Calculated properties

When CH3CH2I adsorbed on CO-precovered Ru(0001) with 9.8 CO per nm² (1.02 nm² cell) is calculated with r²SCAN+rVV10//rev-vdW-DF2 (remark: the same calculation in rev-vdW-DF2 missed its lab check on clean surfaces), the Ead (negative = bound) is -1.60 eV and the shift in adsorption energy vs. the clean surface (positive if weaker) is 0.04 eV.
We ran HSE06-D3//r²SCAN+rVV10 on Si2H6 on a-HfO2 with 6.7 F per nm² (coverage 0.84 per nm², intact) (remark: not checked against measurements; one small patch, and a learned potential made the glass; the surface is metastable, as it has a lower form) and found that its energy of adsorption, negative when adsorption is favorable is -0.77 eV.